{"formula": "CoFe3S4", "sg": "I-42m, no. 121", "xc": "HSE06+D3(BJ)", "density of electronic states g(E) within roughly 0.4 eV on either side of the Fermi level [states/eV per atom]": 0.216, "Voigt–Reuss–Hill shear modulus [GPa]": 47.13, "E_VRH [GPa]": 115.7, "max. Γ phonon freq. (computed cell) [cm^-1]": 473.9, "enthalpy of mixing ΔH_mix from the P4/nmm end members FeS and CoS [meV/atom]": -27.06, "ν (Hill average)": 0.227}
{"formula": "Ba3GeSn2O9", "sg": "P-3m1, no. 164", "case": "constrained to the Ba3PbSn2O9 lattice", "xc": "SCAN", "density of electronic states g(E) within roughly 0.4 eV on either side of the Fermi level [states/eV per atom]": 0.294}
{"formula": "Pb5Ge4Si3", "sg": "P3m1, no. 156", "xc": "r2SCAN+SOC", "density of electronic states g(E) within roughly 0.4 eV on either side of the Fermi level [states/eV per atom]": 0.282}
{"formula": "GeSi9C2", "sg": "Pmm2", "case": "+2.4% uniaxial strain along [100]", "xc": "HSEsol", "density of electronic states g(E) within roughly 0.4 eV on either side of the Fermi level [states/eV per atom]": 0.030, "E_strained − E_unstrained [meV/atom]": 5.601, "uniaxial tensile stress (negative in compression) [GPa]": 4.541}
{"formula": "InBY4Sb6", "sg": "Cm", "xc": "PBEsol", "density of electronic states g(E) within roughly 0.4 eV on either side of the Fermi level [states/eV per atom]": 0.287}
{"formula": "AlGa3N2AsSb", "sg": "Pmm2", "xc": "WC", "density of electronic states g(E) within roughly 0.4 eV on either side of the Fermi level [states/eV per atom]": 0.211}
{"formula": "ordered LaTa0.5Nb1.5Ir2", "sg": "C222, no. 21", "xc": "r2SCAN", "density of electronic states g(E) within roughly 0.4 eV on either side of the Fermi level [states/eV per atom]": 0.606, "max. Γ phonon freq. (computed cell) [cm^-1]": 273.1, "enthalpy of mixing ΔH_mix from the I4/mmm end members LaTa2Ir2 and LaNb2Ir2 [meV/atom]": 0.685}
{"formula": "Pd4S", "sg": "P-421c", "xc": "HSE12", "density of electronic states g(E) within roughly 0.4 eV on either side of the Fermi level [states/eV per atom]": 0.326}
{"formula": "Ba4NiPt", "sg": "P2/m", "xc": "HISS", "density of electronic states g(E) within roughly 0.4 eV on either side of the Fermi level [states/eV per atom]": 0.538, "enthalpy of mixing ΔH_mix from the R-3m end members Ba2Pt and Ba2Ni [meV/atom]": 1.571}
{"formula": "CoNiCuSn", "sg": "Pmmm", "xc": "HSE06", "density of electronic states g(E) within roughly 0.4 eV on either side of the Fermi level [states/eV per atom]": 0.376, "max. Γ phonon freq. (computed cell) [cm^-1]": 265.9}
{"formula": "TiSn3S6Te2", "sg": "P3m1", "xc": "rVV10", "density of electronic states g(E) within roughly 0.4 eV on either side of the Fermi level [states/eV per atom]": 0.335, "Voigt–Reuss–Hill shear modulus [GPa]": 16.59, "E_VRH [GPa]": 42.98, "single-crystal elastic constant C11 [GPa]": 90.98, "single-crystal elastic constant C12 [GPa]": 35.87, "single-crystal elastic constant C13 [GPa]": 16.21}
{"formula": "Si2GeC", "sg": "P-4m2, no. 115", "xc": "LAK", "density of electronic states g(E) within roughly 0.4 eV on either side of the Fermi level [states/eV per atom]": 0.107}
{"formula": "Cu3HfSeS3", "sg": "R3m, no. 160", "xc": "AM05", "density of electronic states g(E) within roughly 0.4 eV on either side of the Fermi level [states/eV per atom]": 0.704, "enthalpy of mixing ΔH_mix from the P-43m end members HfCu3S4 and HfCu3Se4 [meV/atom]": -3.473}
{"formula": "GaAl6N3As4", "sg": "C2/m", "xc": "r2SCAN", "density of electronic states g(E) within roughly 0.4 eV on either side of the Fermi level [states/eV per atom]": 0.154}
{"formula": "Ni3Mn", "sg": "R-3m, no. 166", "xc": "r2SCAN+rVV10", "density of electronic states g(E) within roughly 0.4 eV on either side of the Fermi level [states/eV per atom]": 0.625, "spin polarization around the Fermi energy [%]": -26.57, "maximum local spin moment [μB]": 3.609, "measured": "Ni3Mn (Pm-3m): ordered moment = 3.18 μB (for Mn, ordered alloy, average Mn moment)"}
{"formula": "Ru2CaGeP", "sg": "Fmm2, no. 42", "xc": "LDA", "density of electronic states g(E) within roughly 0.4 eV on either side of the Fermi level [states/eV per atom]": 0.458}
{"formula": "ordered NbSe0.75S1.25", "sg": "Cm, no. 8", "xc": "TASK", "density of electronic states g(E) within roughly 0.4 eV on either side of the Fermi level [states/eV per atom]": 0.509}
{"formula": "PtCoMoTa", "sg": "P-1, no. 2", "xc": "HSE06", "density of electronic states g(E) within roughly 0.4 eV on either side of the Fermi level [states/eV per atom]": 0.397}
{"formula": "AlAu2Ag2", "sg": "C2/m, no. 12", "xc": "vdW-DF-cx", "density of electronic states g(E) within roughly 0.4 eV on either side of the Fermi level [states/eV per atom]": 0.264}
{"formula": "ordered Sr2.5Ca0.5Ag2In", "sg": "C2/m, no. 12", "xc": "PBEsol", "density of electronic states g(E) within roughly 0.4 eV on either side of the Fermi level [states/eV per atom]": 0.620, "Voigt–Reuss–Hill shear modulus [GPa]": 16.41, "E_VRH [GPa]": 42.36, "ν (Hill average)": 0.290, "longitudinal wave velocity of the polycrystalline aggregate [km/s]": 3.183, "transverse acoustic velocity vT in polycrystalline form [km/s]": 1.730}
{"formula": "Y3Au2In", "sg": "P4/mmm", "xc": "HSE06", "density of electronic states g(E) within roughly 0.4 eV on either side of the Fermi level [states/eV per atom]": 0.477}
{"formula": "Ca2N2H", "sg": "C2/c, no. 15", "xc": "rVV10", "density of electronic states g(E) within roughly 0.4 eV on either side of the Fermi level [states/eV per atom]": 0.368}
{"formula": "Ni3PdIn8", "sg": "Pm-3m", "xc": "PBEsol", "remark": "doubtful", "density of electronic states g(E) within roughly 0.4 eV on either side of the Fermi level [states/eV per atom]": 0.396}
{"formula": "AsBi4P", "sg": "Cm", "xc": "rVV10", "density of electronic states g(E) within roughly 0.4 eV on either side of the Fermi level [states/eV per atom]": 0.195}
{"formula": "TaTi3Ge2", "sg": "P2/m, no. 10", "xc": "HSE12s+SOC", "density of electronic states g(E) within roughly 0.4 eV on either side of the Fermi level [states/eV per atom]": 0.545}
{"formula": "IrCoNb2", "sg": "P4/mmm, no. 123", "xc": "r2SCAN", "density of electronic states g(E) within roughly 0.4 eV on either side of the Fermi level [states/eV per atom]": 0.928, "max. Γ phonon freq. (computed cell) [cm^-1]": 266.2, "enthalpy of mixing ΔH_mix from the P4/mmm end members NbIr and NbCo [meV/atom]": 3.013}
{"formula": "Ga2Mg2PN", "sg": "Imma, no. 74", "xc": "LDA", "density of electronic states g(E) within roughly 0.4 eV on either side of the Fermi level [states/eV per atom]": 0.250}
{"formula": "BiMn2Se", "sg": "C2/m, no. 12", "xc": "HSE06", "density of electronic states g(E) within roughly 0.4 eV on either side of the Fermi level [states/eV per atom]": 0.187, "spin polarization around the Fermi energy [%]": 27.94, "maximum local spin moment [μB]": 4.605}
{"formula": "WNbVC3", "sg": "I4mm, no. 107", "xc": "r2SCAN+rVV10", "density of electronic states g(E) within roughly 0.4 eV on either side of the Fermi level [states/eV per atom]": 0.488}
{"formula": "Al3FeMn", "sg": "Cmcm, no. 63", "xc": "PBEsol", "density of electronic states g(E) within roughly 0.4 eV on either side of the Fermi level [states/eV per atom]": 0.810, "spin polarization around the Fermi energy [%]": -62.68, "Voigt–Reuss–Hill shear modulus [GPa]": 68.50, "E_VRH [GPa]": 179.3, "max. Γ phonon freq. (computed cell) [cm^-1]": 399.0, "maximum local spin moment [μB]": 1.339}
{"formula": "In2Ru4Lu5Y", "sg": "I4/mmm, no. 139", "xc": "r2SCAN+SOC", "density of electronic states g(E) within roughly 0.4 eV on either side of the Fermi level [states/eV per atom]": 0.449, "enthalpy of mixing ΔH_mix from the P4/mmm end members Y3Ru2In and Lu3Ru2In [meV/atom]": 9.013}
{"formula": "Cu2Zr8InMg", "sg": "I4/mmm, no. 139", "xc": "r2SCAN", "density of electronic states g(E) within roughly 0.4 eV on either side of the Fermi level [states/eV per atom]": 0.789}